## YCo$_3$B$_2$ (P6/mmm), at 20 GPa
HSEsol results
remark: without LO-TO splitting
highest-frequency Γ mode without LO–TO splitting: 702 cm^-1

## AlBNP (Pmm2), -3% biaxial strain in the (010) plane
DFT (r2SCAN) results
DOS near E$_F$ (about ±0.2 eV): 0.149 states/eV per atom
average in-plane normal stress (+ tensile, − compressive): -6.557 GPa